First-principles data

amorphous InGaZnO4, Zn atom (bonded to 4 O; 3.01 Å from the defect) at an O vacancy holding two H (charge 0; as two H on metals; the missing O was bonded to 3 In and 1 Zn; nearest metals Zn at 1.9 Å, In at 2.2 Å, In at 2.2 Å, In at 2.3 Å and Zn at 3.0 Å); LAK on r2SCAN geometries (remark: such values missed their lab check; a learned potential made the glass); ⁶⁷Zn quadrupole coupling C_Q (eQV_zz/h) -14.3 MHz